| Formula | Case | Functional | Remark | Zn 1s XPS binding energy shift (initial-state approximation) referenced to the mean of all Zn sites in the defect-free film [eV] | Initial-state contribution to the Zn 1s binding energy shift, referenced to the same atom with no defect present [eV] |
|---|---|---|---|---|---|
| amorphous Ga-Zn oxide (Ga:Zn = 1:5) | Zn atom (with a share of the trapped electrons; neighbours O at 1.90 and 1.94 Å; nearest metal Ga at 2.42 Å; 1.59 Å from the defect) at an O vacancy (charge 0; the missing O was bonded to 1 Ga and 3 Zn; nearest metals Zn at 1.6 Å, Ga at 1.6 Å, Zn at 2.4 Å, Zn at 2.4 Å and Ga at 3.2 Å) | r²SCAN | not checked against measurements; a learned potential made the glass; with the core hole its sign may differ | 1.00 | 0.59 |